Simulation summary

r2SCAN+U (on a learned potential's structures, which DFT didn't relax again where its forces were small, with any size correction from that potential's own relaxations) run on Cu2TiO3 (space group Pccm), ion: O, by: vacancy, directions: 1 (remark: here with no correction for the supercell's size) finished: V_O hopping barrier E_mig for the easiest percolating pathway = 0.16 eV
r2SCAN (on a learned potential's structures, which DFT didn't relax again where its forces were small, with any size correction from that potential's own relaxations) run on Ca2TaSbO7 (space group C2/m), ion: O, by: vacancy, directions: 1 (remark: here with no correction for the supercell's size) finished: V_O hopping barrier E_mig for the easiest percolating pathway = 3.64 eV
r2SCAN+U (on a learned potential's structures, which DFT didn't relax again where its forces were small, with any size correction from that potential's own relaxations) run on santarosaite (CuB2O4), ion: O, by: vacancy, directions: 1 finished: V_O hopping barrier E_mig for the easiest percolating pathway = 1.27 eV
r2SCAN+rVV10 (on a learned potential's structures, which DFT didn't relax again where its forces were small, with any size correction from that potential's own relaxations) run on Bi2HgO4 (space group P-1), ion: O, by: vacancy, directions: 1 finished: V_O hopping barrier E_mig for the easiest percolating pathway = 0.13 eV
r2SCAN+U (on a learned potential's structures, which DFT didn't relax again where its forces were small, with any size correction from that potential's own relaxations) run on Mg7Fe2O9 (space group C2) (remark: here with no correction for the supercell's size) finished: V_O hopping barrier E_mig for the easiest percolating pathway = 0.79 eV
r2SCAN (on a learned potential's structures, which DFT didn't relax again where its forces were small, with any size correction from that potential's own relaxations) run on Al3RhO6 (space group R3), ion: O, by: vacancy, directions: 1 finished: V_O hopping barrier E_mig for the easiest percolating pathway = 1.60 eV
r2SCAN+U (on a learned potential's structures, which DFT didn't relax again where its forces were small, with any size correction from that potential's own relaxations) run on Cu2MoO4 (space group Cmc2_1), ion: O, by: vacancy, directions: 1 finished: V_O hopping barrier E_mig for the easiest percolating pathway = 0.72 eV